DFT results

r2SCAN+SOC run on MnMoN2 (P63/mmc) finished: magnetic anisotropy constant = 0.19 MJ/m³, magnetic anisotropy energy = 0.047 meV per magnetic atom
r²SCAN run on intermetallic YNi5Al7 (Imm2, No. 44) finished: states at the Fermi level per eV per atom of its element (Y 4d) = 0.50, states at the Fermi level per eV per atom of its element (Ni 3d) = 0.38, states at the Fermi level per eV per atom of its element (Al 3p) = 0.20
r²SCAN run on intermetallic Ca3Ag8Zn3 (Immm, No. 71) finished: states at the Fermi level = 0.41 per eV per atom
HSE run on La2CuMnS5 (Cmc21) finished: calculated gap of one spin = 1.18 eV